r²SCAN+rVV10 gives the reaction Al-N + H2S → Al-SH + H-N of one molecule with one Al-N bond in a-AlN (at one 1.84 Å bond picked for a low transition state, with the attacked Al bonded to 4 N, and the leaving N to 4 Al at angles of 87°, 119° and 125° to the bond, with the molecule beside it, before it reacts) (remark: a learned potential made the glass; other bonds change too) a Bader charge on the attacked Al atom of 2.41 e, a Bader charge of the leaving nitrogen of -2.38 e, a Bader charge on the S atom of the molecule of -0.27 e and an AIM charge on the hydrogen atom being transferred of -0.02 e.
r²SCAN+rVV10 predicts that the reaction Al-N + H2 → Al-H + H-N of one molecule with one Al-N bond in amorphous Al3O3N (at one 1.85 Å bond picked as typical, with the attacked Al bonded to 2 O and 2 N, and the leaving N to 4 Al at angles of 85°, 107° and 125° to the bond, before the molecule comes) (remark: a learned potential made the glass) has a Bader charge on the attacked Al atom of 2.44 e and a Bader charge of the leaving nitrogen of -2.38 e.
r²SCAN+rVV10 predicts that the reaction Al-O + H2S → Al-SH + H-O of one molecule with one Al-O bond in a-LaAlO3 (at one 1.8 Å bond picked for a low transition state and for a low product, with the attacked Al bonded to 4 O, and the leaving O to 1 Al and 2 La at angles of 105° and 107° to the bond, before the molecule comes) (remark: a learned potential made the glass) has a Bader charge on the attacked Al atom of 2.48 e and a Bader charge of the leaving oxygen of -1.50 e.
r²SCAN+rVV10 gives the reaction Al-O + H2 → Al-H + H-O of one molecule with one Al-O bond in a-Al2SiO5 (at one 1.7 Å bond picked for a low transition state and for a low product, with the attacked Al bonded to 4 O, and the leaving O to 2 Al at an angle of 126° to the bond, at the transition state) (remark: a learned potential made the glass; other bonds change too; the attacked bond doesn't fully break) a Bader charge on the attacked Al atom of 2.49 e, a Bader charge of the leaving oxygen of -1.52 e, a partial charge (Bader) on the attacking H of the molecule of -0.56 e and an AIM charge on the hydrogen atom being transferred of 0.46 e.